Computed values

| compound | space group | case | theory | remark | result |
|---|---|---|---|---|---|
| In-Ga-Zn oxide (amorphous, 3:2:1 metal atomic ratio) | - | O atom (bonded to 1 In, 1 Ga and 2 Zn; 2.83 Å from the defect) at interstitial H (charge -1; as H on metal; nearest metals Zn at 1.7 Å, Zn at 1.8 Å, Ga at 3.1 Å, Zn at 3.1 Å and Ga at 3.2 Å) | HSE06 on r2SCAN geometries | such values missed their lab check; a learned potential made the glass; usually not the lowest form at this charge | C_Q (e²qQ/h) of ¹⁷O -4.55 MHz |
| AlH₂F_ads → AlH₂_ads + F_ads on aluminum-terminated Ni₂Al₃(101̄1) | - | - | harmonic transition-state theory on RPBE//rev-vdW-DF2 | - | log10 of the forward rate coefficient in s⁻¹ at 200 °C 9.1; log10 of the forward rate coefficient in s⁻¹ at 300 °C 9.8; log10 of the forward rate coefficient in s⁻¹ at 400 °C 10.2; log10(k_rev/s⁻¹) at 300 °C, per site at unit coverages 10.5; log10 of the reactive sticking coefficient at 300 °C 0.0 |
| gas-phase oxidative addition Rh(hfac)(CO)2 + N2H4 → Rh(hfac)(NH2)2(CO)2 | - | hfac: hexafluoroacetylacetonate | ωB97X-D3(BJ) | spin-contaminated | ΔS‡(298 K, 1 bar) relative to separated reactants on the singlet surface -159.2 J/(mol K); zero-point energy correction to the activation enthalpy from separated reactants (singlet pathway) -6.7 kJ mol⁻¹ |
| In-Zn-O in the amorphous phase (In:Zn at. ratio 2:1) | - | H on metal at an O vacancy holding one H (charge +1) | LAK on r2SCAN geometries | such values missed their lab check, which had only other elements; a learned potential made the glass; some sites aren't minima in HSE06; some sites include a lasting rearrangement of the glass | mean magnitude of the ²H quadrupolar coupling constant C_Q over 24 sites 0.054 MHz; ²H C_Q magnitude (min. of 24 sites) 0.022 MHz; largest absolute ²H quadrupole coupling constant C_Q among 24 sites 0.086 MHz; 1σ width of the distribution of ²H quadrupolar coupling (C_Q) magnitudes over 24 sites 0.014 MHz; average absolute quadrupolar coupling constant C_Q of H-2, 15 sites bonded to 2 In 0.055 MHz; ⟨abs(C_Q)⟩ of ²H over 3 sites bonded to 2 In and 1 Zn 0.039 MHz |
| cubic ZrC (zirconium(IV) carbide) | Fm3̄m | point defect Au_Zr, rich limits from the elemental reference phases or the onset of spontaneous vacancy formation, neglecting secondary compound phases | RPBE on r2SCAN geometries | not checked against measurements | defect formation energy of dissolved Au, Zr-rich chemical potentials, bulk Au reference 5.82 eV; defect formation energy of dissolved Au, C-rich chemical potentials, bulk Au reference 4.94 eV |
| initially unpassivated rhodium (100) surface with bromine adsorbed to an areal density of 10.5 atoms/nm² | - | surface unit cell of 1.15 nm² | r2SCAN+rVV10 | a rebuilt layer, which a real surface needn't reach; its electronic state is in doubt; r2SCAN+rVV10's magnetism here may be an artefact | back-bond scission count per cell 8 |
| interstitial carbon near the interface between Si₄O₅N₂ and Si(001) | - | 0.7 Å into the Si from interface 2, bonded to 1 H + 3 Si at charge +2, bonded to 3 Si at charge -2 | HISS | one site in one model; one charge is only metastable; includes a wider rearrangement of the stack; its rebonding leaves an atom further out short of a bond; not converged with the cell's size; the same calculation in HSE06 missed its lab check | E(-1/-2) − E_V, with E_V of Si 1.87 eV |
| cubic boron monoarsenide | F4̄3m | Be_B–C_As center, most favourable atomic arrangement for each defect charge | DD-r2SCAN | not checked against measurements | relaxation volume in charge state 0 -9.6 Å³; dE_f/dε for biaxial strain in the (001) plane, tension positive, q = 0 134 meV/%; rate of change of the formation energy with uniaxial-stress tensile strain along [110], q = 0, lowest value over orientations 45 meV/%; dE_f/dε for uniaxial stress ∥ [110] (ε > 0 in tension, q = 0, max. over orientations) 87 meV/% |
| surface reaction N₂O_ads → NO_ads + N_ads on Mo(110) with 2.9 × 10¹⁴ cm⁻² of preadsorbed (CH₃)₃CN | - | 1.75 nm² surface supercell | RPBE//rev-vdW-DF2 | the clean surface's cell may differ in width; the clean surface's value is doubtful | difference in gas-referenced transition-state energy between the covered and clean surfaces (covered − clean) 0.20 eV |
| In-Ga-Zn oxide (amorphous, 1:2:1 metal atomic ratio) | - | Ga atom (bonded to 5 O; to 4 O without the defect; 2.34 Å from the defect) at interstitial H (charge -1; as a hydroxyl; nearest metals Ga at 2.3 Å, Ga at 2.3 Å, Zn at 2.8 Å, Zn at 3.0 Å and In at 3.0 Å) | r²SCAN | not checked against measurements; a learned potential made the glass; metals trap two of the electrons, and in HSE06 such forms are almost never as stable as charge +1; includes a lasting rearrangement of the glass; without the cell's charged background, about 0.2 eV higher per unit of positive charge; with the core hole its sign may differ | Ga 1s BE shift (initial state only) vs. mean Ga BE of the defect-free film -0.40 eV; initial-state ΔBE(Ga 1s) vs. the same atom without the defect -0.45 eV |
| bare Cu(111) | - | N atom (bonded to O and Co, and to 2 Cu of the surface) of intact adsorbed Co(CO)3(NO), coverage 1.14 per nm² | r2SCAN+rVV10 | - | N–O bond length 1.29 Å; N–Co bond length 1.91 Å; minimum adsorbate–substrate bond length d(N–Cu) 1.96 Å; longest N–Cu(surf) bond length 1.99 Å; Δz above the uppermost heavy atom of the adsorbate-free surface 1.5 Å |
| gaseous HfCl4(PMe3) | - | name: tetrachloro(trimethylphosphine)hafnium | binary-encounter-Bethe (BEB) theory on G0W0 levels//ωB97X-D3(BJ) | not checked against measurements | total EI cross section (10 eV) 0.0346 Å²; total EI cross section (12 eV) 0.634 Å²; total EI cross section (15 eV) 4.55 Å²; total EI cross section (20 eV) 12.2 Å²; total EI cross section (30 eV) 22.3 Å²; total EI cross section (50 eV) 29.9 Å² |